DFT-PBE predicts that a neutral As antisite on the Ga site (AsGa) in gallium arsenide (P-3m1, trigonal) (supercell of 36 atoms) has a density of states within about 0.4 eV of the Fermi level of 0.465 states/eV per atom. BLYP gives the L1₁-ordered PtCu(10-10) surface (slab thickness = 4.7 Å) (remark: doubtful: it includes the strain energy of another functional's geometry) a surface energy of 1.37 J/m2. DFT-PBE gives the hexagonal molybdenum disilicide(11-20) surface (slab thickness = 8.4 Å) a computed band gap of 0.00 eV. DFT-PBE gives the Cu2PBr(11-20) surface (R3m, rhombohedral) (slab thickness = 3.6 Å) a work function of 4.99 eV. optB88-vdW gives a freestanding sheet of HfPtS4 (P2/m, monoclinic) (layer number N = 1) (remark: doubtful: the cell's symmetry or starting geometry may have kept it from a lower structure) an electron affinity of 5.51 eV. DFT-PBE gives the (11-20) surface of PbSb2O6-type SrSb2O6 (P-31m) (10.7 Å film) an electron affinity of 5.09 eV. GFN1-xTB (tight binding) gives Sb substituting for Si in 2H-SiC (P63mc) (under -0.75% of biaxial strain in the (0001) plane, 12.5% Sb) a computed widest gap near the Fermi level of 1.203 eV and a computed gap between filled and empty levels of 0.000 eV. Experiment gives undoped SiC (2H, P63mc) a band gap of 3.2 eV. PET-OMat-S (machine-learned potential) gives Mn2RuPtP2 (Pmn21, orthorhombic) (remark: without LO-TO splitting) a top optical phonon of 441 cm-1.